Computed values

Task: estimate the r2SCAN result for the (21-31) surface of CoSc3O6 (space group R-3, no. 148) (nonmagnetic calculation).
Answer: γ_surf 1.6 J m⁻²